Computed values

| Formula | System | Method | Remark | Result |
|---|---|---|---|---|
| C40 TaSi2(0001) / 4 atomic planes of hcp Ru(0001) / C40 TaSi2(0001) junction | layers bottom-up, 1:3:1 surface cells, max. strain 1.3%, close-packed directions parallel | r2SCAN | an idealized interface; a lower structure may exist | net Bader charge per area of the lower TaSi2 3.7 e/nm²; net Bader charge per area of the Ru -8.4 e/nm²; net Bader charge per area of the upper TaSi2 4.7 e/nm² |
| wurtzite Ga0.75Sc0.25N with Y on 8.33% of the cation sites | stress-free, one quasi-random Ga32Sc12Y4N48 cell, single domain | r²SCAN+rVV10 | this method missed its lab check | piezoelectric constant d33 14.7 pm/V; piezoelectric constant d31 -5.7 pm/V; piezoelectric constant d15 -4.0 pm/V; piezoelectric constant d33,f of a clamped film (along c) 8.62 pm/V |